First-principles data

K2Hg2NiBr8 in C2/m; r²SCAN+U+rVV10; magnitude of ms(Ni) with SOC: 1.64 μ_B
MgIr2O6 in P42/mnm; DFT-r2SCAN; magnitude of ms(Ir) with SOC: 0.20 μ_B
Cs2IrBr4Cl2 in I4/mmm; r²SCAN+rVV10; magnitude of ms(Ir) with SOC: 0.10 μ_B; total spin moment (SOC included): 0.17 μB per formula unit
Sr4Hf3IrO12 in P-1; DFT-r2SCAN; magnitude of ms(Ir) with SOC: 0.03 μ_B; total spin moment (SOC included): 0.05 μB per formula unit
monoclinic Ag3Pd3IrO8 in C2/m, No. 12; DFT-r2SCAN; magnitude of ms(Ir) with SOC: 0.38 μ_B
monoclinic Ra2EuBiO6 in C2/m, No. 12; DFT-r2SCAN; magnitude of ms(Eu) with SOC: 5.88 μ_B
rhombohedral HgIrF6 in R-3, No. 148; DFT-r2SCAN; magnitude of ms(Ir) with SOC: 0.04 μ_B
monoclinic Li2MgIrO4 in P2/m, No. 10; DFT-r2SCAN; magnitude of ms(Ir) with SOC: 0.35 μ_B; total spin moment (SOC included): 0.78 μB per formula unit
Gd6PuO12 in R-3; DFT-r2SCAN; magnitude of ms(Gd) with SOC: 6.80 μ_B; magnitude of ms(Pu) with SOC: 1.90 μ_B
rhombohedral MgRh2IrO6 in R3, No. 146; DFT-r2SCAN; magnitude of ms(Ir) with SOC: 0.28 μ_B
monoclinic Pa2Br8Cl in C2/m, No. 12; r²SCAN+rVV10; magnitude of ms(Pa) with SOC: 0.41 μ_B; total spin moment (SOC included): 0.82 μB per formula unit
CsNaIrCl6 in P312; r²SCAN+rVV10; magnitude of ms(Ir) with SOC: 0.11 μ_B
rhombohedral Sr3CoIrO6 in R-3c, No. 167; DFT-r2SCAN; magnitude of ms(Ir) with SOC: 0.24 μ_B
tetragonal Rb2IrBrCl5 in I4mm, No. 107; r²SCAN+rVV10; magnitude of ms(Ir) with SOC: 0.16 μ_B; total spin moment (SOC included): 0.32 μB per formula unit
monoclinic InW2O2F6 in Cm, No. 8; r²SCAN+U; magnitude of ms(W) with SOC: 0.67 μ_B; magnitude of ms(O) with SOC: 0.12 μ_B; total spin moment (SOC included): 2.93 μB per formula unit
Hg2TcBr8 in C2/m; r²SCAN+rVV10; magnitude of ms(Tc) with SOC: 2.13 μ_B
rhombohedral K6PuO6 in R-3, No. 148; DFT-r2SCAN; magnitude of ms(Pu) with SOC: 0.00 μ_B; total spin moment (SOC included): 0.00 μB per formula unit
monoclinic IrBrCl3 in Cc, No. 9; r²SCAN+rVV10; magnitude of ms(Ir) with SOC: 0.21 μ_B; magnitude of ms(Br) with SOC: 0.10 μ_B
monoclinic LiAg2IrF8 in P2/m, No. 10; r²SCAN+rVV10; magnitude of ms(Ir) with SOC: 0.28 μ_B
trigonal ZnIrF6 in P-31c, No. 163; DFT-r2SCAN; magnitude of ms(Ir) with SOC: 0.06 μ_B
trigonal SrGeIrO6 in P-31c, No. 163; DFT-r2SCAN; magnitude of ms(Ir) with SOC: 1.01 μ_B; magnitude of ms(O) with SOC: 0.16 μ_B
tetragonal NiPt5P in P4/mmm, No. 123; DFT-r2SCAN; magnitude of ms(Ni) with SOC: 1.34 μ_B